Simulation summary

compound  case  method  remark  shortest Ti–Br bond [Å]  max. Ti-Br bond distance [Å]  adsorbate–substrate bond distance d(Ti–O) [Å]  shortest Ti–Ru bond length to the surface [Å]  longest Ti–Ru bond length to the surface [Å]  vertical distance above the highest heavy atom of the adsorbate-free surface [Å]
Ru(0001), with a quarter layer of O in hcp hollows (2×2)  Ti atom (bonded to 4 Br, and to O and 2 Ru of the surface) of intact adsorbed TiBr4, coverage 0.99 per nm²  r²SCAN+rVV10  partly dissociated, with a bond stretched by over 18%; at best metastable, as a reacted form is lower; a bond of the surface opens  2.38  2.86  1.82  2.63  3.04  1.2